According to PBEsol, BaCu2O2 [No. 141] (shear strain of +3% between the [100] and [001] directions) has a lowest optical phonon at the zone centre (negative if imaginary) of 45.99 cm⁻¹.

At the MACE-MPA-0 (machine-learned potential) level, RhNiCu [No. 156] shows a lowest optical phonon at the zone centre (negative if imaginary) of 101.8 cm⁻¹.

According to PET-OMat-S (machine-learned potential), Lu2O2Te [No. 164] (-0.5% biaxial strain parallel to (10-10)) has a lowest optical phonon at the zone centre (negative if imaginary) of 97.76 cm⁻¹.

At the PET-MAD-S 1.6+D3(BJ) (machine-learned potential) level, BTeF [No. 38] shows a lowest optical phonon at the zone centre (negative if imaginary) of 53.53 cm⁻¹.